Computed values

[DFT-PBEsol] Sr2Ge3Al [P-6m2, No. 187]: bulk elastic modulus = 45 GPa
[PET-OMAD-S (machine-learned potential)] Sr2ZnPbTe4 [P2/m, No. 10]: bulk elastic modulus = 39 GPa
[DFT-PBEsol] YZrIn4 [F-43m, No. 216]: bulk elastic modulus = 81 GPa
[PET-OMAD-S (machine-learned potential)] Au3TaSe2Te2 [Cmm2]: bulk elastic modulus = 29 GPa
[DFT-PBEsol] NbW2Mo2C5 [P3m1, No. 156]: bulk elastic modulus = 365 GPa
[DFT-HSE06] BaPdPO6 [P312, No. 149]: bulk elastic modulus = 120 GPa
[DFT-PBEsol] ZnMg3SeTe3 [Pmm2]: bulk elastic modulus = 41 GPa
[DFT-HSE06] Co2AlGa2 [P-3m1, No. 164]: bulk elastic modulus = 157 GPa
[SevenNet-0 (machine-learned potential)] Ta3W2Ru [P4/mmm, No. 123]: bulk elastic modulus = 249 GPa
[DFT-PBEsol] SrNiGaGe2 [I4mm, No. 107]: bulk elastic modulus = 81 GPa
[PET-OMAD-S (machine-learned potential)] BaAgZn2Ga [Imm2, No. 44]: bulk elastic modulus = 52 GPa
[DFT-HSE06] MoSi2C3 [P6_3mc, No. 186]: bulk elastic modulus = 235 GPa
[DFT-PBEsol] ordered In0.25Al0.5Ga0.25P0.25Sb0.75 [Cm, No. 8]: bulk elastic modulus = 56 GPa
[PET-MAD-S 1.6 (machine-learned potential)] ordered K0.5Rb0.5GaF3 [P1, No. 1]: bulk elastic modulus = 24 GPa
[PET-OMAD-S (machine-learned potential)] ZrSc7Sb4 [I-42m, No. 121]: bulk elastic modulus = 76 GPa
[optB88-vdW] Ti3Te2Se [R32, No. 155]: bulk elastic modulus = 96 GPa
[PET-OMat-S+D3(BJ) (machine-learned potential)] Ag2ScAlO4 [P-6m2], 2 + 2 superlattice: bulk elastic modulus = 138 GPa
[DFT-PBEsol] SrIrAl4Si2 [P4/mmm, No. 123]: bulk elastic modulus = 98 GPa
[PET-MAD-S 1.6 (machine-learned potential)] aluminum vanadate [C2/m, No. 12]: bulk elastic modulus = 162 GPa
[PET-OMat-S (machine-learned potential)] Ti4AuCu [P4/mmm, No. 123]: bulk elastic modulus = 124 GPa
[PET-OMAD-S+D3(BJ) (machine-learned potential)] ordered RbIn0.5Ga0.5H2 [Amm2, No. 38]: bulk elastic modulus = 19 GPa
[PET-OMat-S+D3(BJ) (machine-learned potential)] lithium zinc arsenide [F-43m, No. 216], on the lattice of LiZnP: bulk elastic modulus = 106 GPa
[DFT-PBEsol] RbCdTlCl6 [P312, No. 149]: bulk elastic modulus = 15 GPa
[DFT-PBEsol] HfPb2GeO8 [Cmm2, No. 35]: bulk elastic modulus = 177 GPa